DFT results

| formula | symmetry | case | functional | remark | result |
|---|---|---|---|---|---|
| LiCdAuSn | No. 216 | - | LDA | - | density of states within about 0.2 eV of the Fermi level 0.240 states/eV per atom; mean Fermi velocity 10.44 10⁵ m/s |
| Hf2Br3Cl3 | No. 8 | - | PBE+D3(BJ) | - | density of states within about 0.2 eV of the Fermi level 0.671 states/eV per atom |
| MgBi | No. 187 | under biaxial strain of -2% in the (0001) plane | PBEsol | - | density of states within about 0.2 eV of the Fermi level 0.515 states/eV per atom; mean Fermi velocity 10.63 10⁵ m/s; mean in-plane stress, positive in tension -1.026 GPa |
| V3Co | Pm-3n | - | LDA | doubtful | density of states within about 0.2 eV of the Fermi level 0.774 states/eV per atom |
| Ge2InSbTe5 | P3m1 | +1.6% uniaxial strain along [1-100] | LDA | - | density of states within about 0.2 eV of the Fermi level 0.318 states/eV per atom |
| PdAu7 | No. 65 | under uniaxial strain of -3% in the [100] direction, other dimensions fixed | PBEsol | - | density of states within about 0.2 eV of the Fermi level 0.318 states/eV per atom; uniaxial stress, positive in tension -7.665 GPa |
| AgCuAl2 | No. 160 | - | r2SCAN | - | density of states within about 0.2 eV of the Fermi level 0.269 states/eV per atom; mean Fermi velocity 9.541 10⁵ m/s |
| TlNbSn2 | P63mc | - | PBEsol | - | density of states within about 0.2 eV of the Fermi level 0.570 states/eV per atom |
| NiAs-type MoN | No. 194 | - | PBEsol | - | density of states within about 0.2 eV of the Fermi level 0.456 states/eV per atom; mean Fermi velocity 7.083 10⁵ m/s |
| TaAl | No. 123 | - | r2SCAN | doubtful | density of states within about 0.2 eV of the Fermi level 0.353 states/eV per atom |
| VMoSe2 | P-3m1 | - | PBEsol | doubtful | density of states within about 0.2 eV of the Fermi level 0.932 states/eV per atom; mean Fermi velocity 3.693 10⁵ m/s |
| LiSc | Pm-3m | - | PBE | - | density of states within about 0.2 eV of the Fermi level 1.426 states/eV per atom; mean Fermi velocity 2.476 10⁵ m/s |
| AuCo4In3 | P-6m2 | - | r2SCAN | - | density of states within about 0.2 eV of the Fermi level 0.680 states/eV per atom; spin polarisation near the Fermi level -56.66 %; largest spin moment on one atom 2.145 μB |
| CrTiHfN3 | No. 156 | under biaxial strain of -2% in the (0001) plane | PBE | - | density of states within about 0.2 eV of the Fermi level 0.375 states/eV per atom; spin polarisation near the Fermi level 2.19 %; largest spin moment on one atom 2.244 μB; energy relative to the unstrained cell 12.81 meV/atom; mean in-plane stress, positive in tension -10.46 GPa |
| TiCoGe | No. 189 | - | PBE | - | density of states within about 0.2 eV of the Fermi level 0.751 states/eV per atom; spin polarisation near the Fermi level 14.37 %; largest spin moment on one atom 0.251 μB |
| CoPtNi | Imm2 | +1% biaxial strain in the (001) plane | PBE | - | density of states within about 0.2 eV of the Fermi level 0.986 states/eV per atom; mean Fermi velocity 3.164 10⁵ m/s; spin polarisation near the Fermi level -64.79 %; largest spin moment on one atom 1.982 μB; energy relative to the unstrained cell 2.348 meV/atom; mean in-plane stress, positive in tension 3.538 GPa |
| PbCd2S3 | No. 65 | lattice fixed to that of BaCd2S3 | PBE | - | density of states within about 0.2 eV of the Fermi level 0.084 states/eV per atom |
| MoReSe4 | No. 187 | lattice fixed to that of MoReS4 | PW91 | - | density of states within about 0.2 eV of the Fermi level 0.458 states/eV per atom |
| BiMnO2S | No. 99 | lattice fixed to that of BiCoO2S | AM05 | - | density of states within about 0.2 eV of the Fermi level 0.167 states/eV per atom; spin polarisation near the Fermi level 99.57 %; largest spin moment on one atom 3.534 μB |
| HfTiN | No. 65 | +2.4% uniaxial deformation along [001] | PBEsol | - | density of states within about 0.2 eV of the Fermi level 0.467 states/eV per atom; energy relative to the unstrained cell 8.942 meV/atom; uniaxial stress, positive in tension 8.673 GPa |
| SiSn | No. 225 | - | LDA | - | density of states within about 0.2 eV of the Fermi level 0.536 states/eV per atom; mean Fermi velocity 12.88 10⁵ m/s; shear modulus (Hill average) 26.17 GPa; Young's modulus (Hill average) 70.18 GPa; Poisson's ratio (Hill average) 0.341; longitudinal speed of sound in a polycrystal 4.398 km/s |
| MgAgInSn | F-43m | - | r2SCAN | - | density of states within about 0.2 eV of the Fermi level 0.347 states/eV per atom; mean Fermi velocity 9.213 10⁵ m/s |
| HoOs2Sn2 | I4/mmm | - | r²SCAN+rVV10 | - | density of states within about 0.2 eV of the Fermi level 1.261 states/eV per atom; spin polarisation near the Fermi level -39.96 %; largest spin moment on one atom 3.772 μB |
| VHI | P63/mmc | at 6 GPa | LDA | - | density of states within about 0.2 eV of the Fermi level 1.057 states/eV per atom; spin polarisation near the Fermi level 99.78 %; largest spin moment on one atom 2.494 μB |